Relaxed structures from a DFT study of these cases:
- cleavage on the (110) plane of BaTiO3 (P4mm); tetragonal perovskite structure, a cut that shares one atomic plane's atoms between the two sides, with O outermost on both sides
- the (110) surface of BaTiO3 (P4mm); tetragonal perovskite structure, a cut that shares one atomic plane's atoms between the two sides, with O outermost on both sides

They can include metastable forms, forms that only their symmetry keeps from distorting, and reference structures, such as a clean host or a free molecule. Many lattices were held, and may come from another functional. Learned potentials proposed many of the starting structures, and made any amorphous part.

A slab (6 Ba, 18 O and 6 Ti atoms), relaxed in r2SCAN with the first 10 atoms held:
30
Lattice="4.1182 0 0 0 5.6164 0 0 0 30.8" pbc="T T F"
Ti 2.134 0 13.271
O 3.952 0 13.271
Ba 4.117 2.808 13.271
O 1.965 1.404 14.675
O 1.965 4.212 14.675
Ba 4.117 0 16.079
Ti 2.134 2.808 16.079
O 3.952 2.808 16.079
O 1.965 1.404 17.483
O 1.965 4.212 17.483
O 2.9 1.307 6.613
O 2.9 4.31 6.613
Ba 0.823 2.808 6.945
Ti 2.518 0 7.688
O 1.906 1.37 9.11
O 1.906 4.246 9.11
Ti 2.14 2.808 10.356
O 3.93 2.808 10.474
Ba 0.052 0 10.575
O 1.96 1.389 11.925
O 1.96 4.227 11.925
Ti 2.138 0 18.826
Ba 4.103 2.808 18.839
O 3.926 0 18.895
O 1.936 1.455 20.283
O 1.936 4.161 20.283
Ti 2.086 2.808 21.471
O 3.873 2.808 21.764
Ba 4.054 0 22.063
O 1.987 0 23.107

A slab (6 Ba, 18 O and 6 Ti atoms), relaxed in r2SCAN with the first 8 atoms held:
30
Lattice="4.1182 0 0 0 5.6164 0 0 0 29.3" pbc="T T F"
Ti 2.134 0 13.271
O 3.952 0 13.271
Ba 4.117 2.808 13.271
O 1.965 1.404 14.675
O 1.965 4.212 14.675
Ba 4.117 0 16.079
Ti 2.134 2.808 16.079
O 3.952 2.808 16.079
O 2.911 1.307 6.613
O 2.911 4.309 6.613
Ba 0.831 2.808 6.924
Ti 2.526 0 7.686
O 1.91 1.371 9.115
O 1.91 4.245 9.115
Ti 2.142 2.808 10.349
O 3.932 2.808 10.482
Ba 0.055 0 10.574
O 1.96 1.388 11.934
O 1.96 4.229 11.934
O 1.964 1.398 17.555
O 1.964 4.219 17.555
Ti 2.14 0 18.875
O 3.929 0 18.942
Ba 4.103 2.808 18.885
O 1.934 1.454 20.344
O 1.934 4.162 20.344
Ti 2.085 2.808 21.524
O 3.875 2.808 21.819
Ba 4.055 0 22.12
O 1.988 0 23.171

A slab (6 Ba, 18 O and 6 Ti atoms), relaxed in r2SCAN with the first 8 atoms held:
30
Lattice="4.1182 0 0 0 5.6164 0 0 0 29.3" pbc="T T F"
Ti 2.134 0 13.271
O 3.952 0 13.271
Ba 4.117 2.808 13.271
O 1.965 1.404 14.675
O 1.965 4.212 14.675
Ba 4.117 0 16.079
Ti 2.134 2.808 16.079
O 3.952 2.808 16.079
O 1.964 1.34 6.499
Ba 4.086 2.723 7.481
O 3.968 5.457 7.695
Ti 2.096 0.144 7.764
O 1.939 3.994 8.94
O 1.984 1.274 9.175
Ti 2.135 2.841 10.443
O 3.954 2.769 10.434
Ba 4.11 5.587 10.485
O 1.974 4.185 11.826
O 1.958 1.363 11.896
O 1.958 1.445 17.453
O 1.974 4.24 17.523
O 3.954 0.04 18.915
Ba 4.11 2.837 18.865
Ti 2.135 5.584 18.906
O 1.984 1.534 20.175
O 1.939 4.431 20.409
Ti 2.096 2.664 21.585
O 3.968 2.967 21.654
Ba 4.086 0.086 21.868
O 1.964 1.468 22.85

A slab (12 Ba, 36 O and 12 Ti atoms), relaxed in r2SCAN with the first 16 atoms held:
60
Lattice="4.1182 -5.6164 0 4.1182 5.6164 0 0 0 29.3" pbc="T T F"
Ba 4.117 -2.808 13.271
Ti 2.134 0 13.271
O 3.952 0 13.271
Ti 6.252 0 13.271
O 8.07 0 13.271
Ba 4.117 2.808 13.271
O 1.965 -1.404 14.675
O 6.084 -1.404 14.675
O 1.965 1.404 14.675
O 6.084 1.404 14.675
Ti 2.134 -2.808 16.079
O 3.952 -2.808 16.079
Ba 4.117 0 16.079
Ba 8.236 0 16.079
Ti 2.134 2.808 16.079
O 3.952 2.808 16.079
O 1.964 -1.335 6.501
O 6.082 -1.335 6.501
Ba 4.084 -2.72 7.479
Ba 4.084 2.896 7.479
O 3.969 0.164 7.696
O 8.087 0.164 7.696
Ti 2.098 -0.14 7.766
Ti 6.216 -0.14 7.766
O 1.94 1.629 8.936
O 6.058 1.629 8.936
O 1.986 -1.268 9.178
O 6.104 -1.268 9.178
Ti 2.137 -2.839 10.442
O 3.955 -2.765 10.433
Ti 2.137 2.777 10.442
O 3.955 2.851 10.433
Ba 4.11 -5.586 10.486
Ba 4.11 0.031 10.486
O 1.975 1.434 11.823
O 6.093 1.434 11.823
O 1.959 -1.362 11.9
O 6.077 -1.362 11.9
O 1.959 1.446 17.449
O 6.077 1.446 17.449
O 1.975 -1.375 17.527
O 6.093 -1.375 17.527
Ba 4.11 -2.778 18.863
Ti 2.137 -0.031 18.908
O 3.955 0.043 18.916
Ti 6.255 -0.031 18.908
O 8.073 0.043 18.916
Ba 4.11 2.839 18.863
O 1.986 1.54 20.171
O 6.104 1.54 20.171
O 1.94 -1.179 20.413
O 6.058 -1.179 20.413
Ti 2.098 2.668 21.583
Ti 6.216 2.668 21.583
O 3.969 -2.644 21.654
O 3.969 2.972 21.654
Ba 4.084 -5.528 21.87
Ba 4.084 0.088 21.87
O 1.964 1.473 22.848
O 6.082 1.473 22.848

A slab (12 Ba, 36 O and 12 Ti atoms), relaxed in r2SCAN with the first 20 atoms held, with forces of up to 0.13 eV/Å left:
60
Lattice="4.1182 -5.6164 0 4.1182 5.6164 0 0 0 30.8" pbc="T T F"
Ba 4.117 -2.809 13.272
Ti 2.134 -0.001 13.272
O 3.952 -0.001 13.272
Ti 6.252 -0.001 13.272
O 8.07 -0.001 13.272
Ba 4.117 2.807 13.272
O 1.965 -1.405 14.676
O 6.084 -1.405 14.676
O 1.965 1.403 14.676
O 6.084 1.403 14.676
Ti 2.134 -2.809 16.081
O 3.952 -2.809 16.081
Ba 4.117 -0.001 16.081
Ti 2.134 2.807 16.081
O 3.952 2.807 16.081
Ba 4.117 5.616 16.081
O 1.962 -1.413 17.487
O 6.086 -1.411 17.478
O 1.969 1.409 17.48
O 6.08 1.41 17.487
O 6.098 1.459 6.449
O 6.098 -1.458 6.45
O 0.711 0 6.919
Ba 4.082 -2.975 7.359
O 3.893 0 7.417
Ti 5.793 0.001 7.386
Ba 4.082 2.976 7.358
Ti 2.117 0 7.941
O 1.928 -1.47 8.982
O 1.928 1.47 8.983
O 6.111 -1.377 9.122
O 6.11 1.377 9.121
O 3.957 -2.807 10.42
Ti 6.256 -2.697 10.421
Ti 6.255 2.696 10.421
O 3.958 2.806 10.421
Ba 4.126 -0.001 10.524
Ba 8.213 0 10.519
O 1.962 -1.397 11.865
O 6.086 -1.4 11.874
O 1.962 1.396 11.866
O 6.087 1.397 11.873
Ba 4.126 -2.81 18.829
Ba 4.095 2.806 18.833
Ti 6.256 -0.113 18.932
O 3.957 -0.003 18.933
O 8.076 0 18.932
Ti 2.137 0.11 18.932
O 6.111 -1.433 20.23
O 1.992 1.43 20.232
O 1.928 -1.34 20.371
O 6.046 1.336 20.37
Ti 2.117 -2.81 21.412
O 3.893 -2.811 21.936
Ti 5.793 -2.811 21.966
Ba 4.082 0.165 21.994
Ba 4.082 5.447 21.994
O 4.829 2.806 22.434
O 6.098 -1.352 22.902
O 1.98 1.347 22.904

A slab (12 Ba, 36 O and 12 Ti atoms), relaxed in r2SCAN with the first 16 atoms held:
60
Lattice="4.1182 -5.6164 0 4.1182 5.6164 0 0 0 29.3" pbc="T T F"
Ba 4.117 -2.812 13.27
Ti 2.134 -0.004 13.27
O 3.952 -0.004 13.27
Ti 6.252 -0.004 13.27
O 8.07 -0.004 13.27
Ba 4.117 2.805 13.27
O 1.965 -1.408 14.674
O 6.084 -1.408 14.674
O 1.965 1.401 14.674
O 6.084 1.401 14.674
Ti 2.134 -2.812 16.078
O 3.952 -2.812 16.078
Ba 4.117 -0.004 16.078
Ti 2.134 2.805 16.078
O 3.952 2.805 16.078
Ba 4.117 5.613 16.078
O 6.097 -1.481 6.448
O 6.1 1.436 6.457
O 0.708 -0.016 6.922
Ba 4.079 -2.993 7.357
O 3.892 -0.021 7.418
Ti 5.792 -0.026 7.388
Ba 4.085 2.957 7.361
Ti 2.116 -0.012 7.942
O 1.926 -1.479 8.985
O 1.933 1.465 8.977
O 6.112 -1.381 9.121
O 6.105 1.373 9.129
O 3.956 -2.811 10.42
Ti 6.254 2.691 10.422
O 3.956 2.801 10.424
Ti 2.137 2.912 10.423
Ba 4.125 -0.007 10.526
Ba 8.212 -0.005 10.519
O 1.96 -1.389 11.859
O 6.09 -1.398 11.876
O 1.961 1.39 11.853
O 6.09 1.39 11.88
O 1.96 -1.426 17.489
O 6.09 -1.417 17.472
O 1.972 1.411 17.468
O 6.079 1.411 17.495
Ba 4.125 -2.808 18.822
Ba 4.094 2.806 18.83
Ti 6.255 -0.111 18.925
O 3.956 -0.004 18.928
O 8.074 0 18.925
Ti 2.135 0.11 18.926
O 6.112 -1.434 20.228
O 1.986 1.428 20.22
O 1.926 -1.336 20.363
O 6.051 1.337 20.371
Ti 2.116 -2.804 21.406
O 3.892 -2.794 21.93
Ti 5.792 -2.789 21.96
Ba 4.079 0.178 21.991
Ba 4.085 5.461 21.988
O 4.826 2.817 22.426
O 6.097 -1.334 22.9
O 1.982 1.365 22.891
